crystal; space group; system; method; remark; result; expt.
indium gallium nitride (In3GaN4); R3m, no. 160; Li_i^{×} defect, 32-atom cell; r2SCAN+D3(BJ); -; calculated HOMO-LUMO gap 0.000 eV; -
ilmenite-type magnesium metagermanate; -; (11-20) facet, 9.9 Å film; rigid-ion Morse (force field); -; surface energy per unit area 1.92 J/m2; -
GeBiSbTe4; R3m, no. 160; -; LDA; -; "second-order elastic constant C13 28.38 GPa; second-order elastic constant C33 55.16 GPa; second-order elastic constant C44 37.44 GPa; Poisson's ratio ν_H in the Hill approximation 0.224"; -
zinc orthostannate; Pbam, no. 55; (010) facet, 4.9 Å film; HSE06@PBE; -; EA 4.10 eV; Zn2SnO4 (Fd-3m): electron affinity 4.33 eV
zinc-blende GaP; F-43m; (110) surface, 7.7 Å film; PBE+D3(BJ); doubtful: it includes the strain energy of another functional's geometry; surface energy per unit area 1.05 J/m2; surface energy 1.9 J/m² (zinc-blende, (110) face)
In2TeSe; P63mc; sheet, 3 layers; rev-vdW-DF2; doubtful; EA 4.61 eV; -
NbSiAs; P4/nmm, no. 129; (100) facet, 5.3 Å film; r2SCAN; -; electronic density of states near the Fermi level (within about 0.2 eV) 0.734 states/eV per atom; -
intermetallic LaAuAl3; I4mm, no. 107; -; PBE; -; electronic density of states near the Fermi level (within about 0.2 eV) 0.258 states/eV per atom; -
Hg2SSe; P3m1; -; PET-MAD-S 1.6 (machine-learned potential); without LO-TO splitting; ω_max(Γ) 238 cm-1; -
tin telluride; R-3m, no. 166; two-dimensional crystal, 2 layers; rev-vdW-DF2; -; "mean nearest-neighbor separation 2.957 Å; z_max − z_min of the atomic positions 13.75 Å; avg. interlayer spacing 8.356 Å"; -
SnGeTe3Se; -; two-dimensional crystal; PBE; -; electronic density of states near the Fermi level (within about 0.4 eV) 0.635 states/eV per atom; -
Zr2TiSnN4Cl4; Fmm2, no. 42; two-dimensional crystal, 1 layer; HSE06; -; calculated direct gap E_g,dir 2.470 eV; -
bismuth tantalum selenide (BiTaSe4); Cm, no. 8; -; PBE+D3(BJ); -; cell volume per atom 25.1 Å^3/atom; -
lanthanum silver oxide (LaAgO2); R-3m, no. 166; (11-20) facet, 3.8 Å film; PBEsol; -; valence band maximum below the vacuum level 4.69 eV; -
rubidium potassium cadmium chloride (RbKCd2Cl6); P4/mmm, no. 123; -; PBE; -; cell volume per atom 29.0 Å^3/atom; -
GaTeCl; Pnnm, no. 58; two-dimensional crystal, 3 layers; LDA; -; direction-averaged hole mass m_h (harmonic mean) 0.321 mₑ; -
tin dioxide; P-3m1, no. 164; two-dimensional crystal, 3 layers; PBE+D3(BJ); -; EA 6.16 eV; SnO2 (P42/mnm): electron affinity 4.8 eV
lanthanum palladium phosphide (LaPd2P2); Fmmm, no. 69; -; r2SCAN; -; electronic density of states near the Fermi level (within about 0.4 eV) 0.293 states/eV per atom; -
SnGeTe2; Pm, no. 6; -; GW (G₀W₀@PBE); -; calculated bandgap energy 0.23 eV; -
LuNbO4; P2/c; (001) surface, 5.2 Å film; MACE-MPA-0 (machine-learned potential); -; surface energy per unit area 0.83 J/m2; -
magnesium zinc oxide (Mg4ZnO5); Immm, no. 71; -; MACE-MPA-0 (machine-learned potential); -; lowest ω_opt(Γ) (< 0 if imaginary) 124.1 cm-1; -
lead aluminate; Ama2, no. 40; -; LDA; -; electron band mass 0.98 mₑ; -
intermetallic CoAg; R-3m, no. 166; -; PBEsol; -; cell volume per atom 13.7 Å^3/atom; -
ZrTiSi2; Pmn21; (100) surface, 5.6 Å film; PBEsol; -; electronic density of states near the Fermi level (within about 0.2 eV) 0.524 states/eV per atom; -